orthorhombic titanium monoaluminide (TiAl) (Pmmm), (110) surface plane, 9.5 Å film by AM05 -> average DOS within approximately ±0.2 eV of the Fermi level 1.135 states/eV per atom
(010) o-zirconium ruthenium phosphide surface, 7.7 Å film by PBE -> average DOS within approximately ±0.2 eV of the Fermi level 0.695 states/eV per atom
(100) monoclinic Ag-In compound Ag3In surface (C2/m), 10.1 Å film by r2SCAN (remark: doubtful) -> average DOS within approximately ±0.2 eV of the Fermi level 0.280 states/eV per atom
(001) face-centered cubic zirconium surface, 6.8 Å film by r2SCAN -> average DOS within approximately ±0.2 eV of the Fermi level 1.882 states/eV per atom
(010) orthorhombic ordered Zr0.5Ti0.5Si surface (Pmn21), 13.4 Å film by PBE -> average DOS within approximately ±0.2 eV of the Fermi level 0.529 states/eV per atom
(100) monoclinic In-Al compound In6Al surface (C2/m), 11.7 Å film by LDA -> average DOS within approximately ±0.2 eV of the Fermi level 0.506 states/eV per atom
tetragonal Fe2AsCl (P4mm), 2D sheet, 1 layer by LDA -> average DOS within approximately ±0.2 eV of the Fermi level 0.427 states/eV per atom, near-EF spin polarization 39.68 %, maximum spin magnetic moment on a single atom 2.505 Bohr magnetons
ZrTiSi4 (F222), (110) surface, 6.4 Å film by RPBE -> average DOS within approximately ±0.2 eV of the Fermi level 0.515 states/eV per atom